1. Mg₄CdZnO₆ in P3̄m1: AM05 hole mass (harmonic mean over directions) 1.167 m_e
2. Cs₂PbCl₂At₂ in I4/mmm, +1% uniaxial deformation along [110]: BEEF-vdW energy relative to the unstrained cell 0.280 meV/atom, uniaxial stress, positive in tension 0.201 GPa
3. Mg₅NbO₆ in C2/m: PBEsol (remark: doubtful: a missing or small moment may come from starting with too little spin, or none) density of states within about 0.4 eV of the Fermi level 0.569 states/eV per atom, shear modulus (Hill average) 85.69 GPa, Young's modulus (Hill average) 217.9 GPa
4. Bi₄Se₄Br₃Cl in Cm: LDA electron effective mass 0.39 electron masses